Computed values

- wurtzite gallium(III) phosphide (10$\bar{1}$0) (space group P6$_3$mc, hexagonal), 6.7 Å thick layer: PBE+D3(BJ)+SOC VBM depth below vacuum 5.36 eV; vs experiment: GaP (F-43m): ionisation energy = 6.01 eV
- α-quartz silicon dioxide, neutral interstitial Li atom, 27-site supercell, μ_O at the O-rich limit: PBEsol formation energy 1.32 eV
- orthorhombic zinc monoantimonide (010), 3.8 Å thick layer: PBEsol EA 3.72 eV
- ordered CdS$_{0.5}$Se$_{0.5}$ (11$\bar{2}$0) (space group R3m, rhombohedral), 4.2 Å thick layer: PBEsol EA 3.85 eV